Simulation summary

Task: estimate the r²SCAN result for C16H28AgN2O2 [C2/c] (remark: doubtful: it includes the strain energy of another functional's geometry).
Answer: energy of formation -0.2 eV/atom

Task: estimate the SevenNet-l3i5 (machine-learned potential) result for Ag2MgSnS4 [Ama2].
Answer: energy of formation -0.5 eV/atom

Q: What does PBEsol give for ScMnSnN [P-6m2]?
A: The energy of formation is -0.8 eV/atom.

Q: What does r²SCAN give for Ag2HgGeSe2Te2 [P1] (remark: doubtful: it includes the strain energy of another functional's geometry)?
A: The energy of formation is -0.1 eV/atom.

Q: What does r²SCAN give for Zr6AgAu [Pm-3]?
A: The energy of formation is -0.2 eV/atom.

Q: What does AM05 give for NbZrW2C4 [P2/m] (remark: doubtful: it includes the strain energy of another functional's geometry)?
A: The energy of formation is -0.3 eV/atom.

Q: What does PBEsol give for AuGe4 [Ccce]?
A: The energy of formation is 0.1 eV/atom.

Task: estimate the PBEsol result for Ta2PdSb3 [P-4m2].
Answer: energy of formation -0.2 eV/atom